First-principles data

Crystal; Symmetry; Method; Electron density of states mass [m_e]; Effective density of conduction states at 300 K [per cm³]; Distance to the next conduction band of its spin [eV]; Hole mass [m_e]; Hole density of states mass [m_e]; Effective density of valence states at 300 K [per cm³]
InV9S12; R-3; r²SCAN; 8.9; 6.7e+20; 0.08; 4.6; 3.1; 1.4e+20